Computed values

| Crystal | Symmetry | System | Theory | Remark | Result |
|---|---|---|---|---|---|
| Rh | No. 225 | cleavage through a sheet of La on Rh sites in the (111) plane, Γ_La = 4.0 nm⁻² (1 per 4 primitive 2D cells), cell charge q = 0, cleaved between atomic planes spaced by 2.19 Å | r2SCAN | r2SCAN probably overstates the clean faces' magnetism | energy per unit area to pull the two half-crystals rigidly apart by 2.2 Å 3.210 J m-2; decohesion energy for complete rigid separation 3.553 J m-2 |
| Ta substituting for Sc at the Σ5 (310)[001] symmetric tilt grain boundary in L12 Al3Sc | - | 1.89 solute atoms/nm² | r2SCAN | - | min. Ta-Al interatomic distance, d_min 2.78 Å; min. Ta-Sc interatomic distance, d_min 3.39 Å; additional expansion perpendicular to the boundary plane vs. the clean boundary -0.05 Å |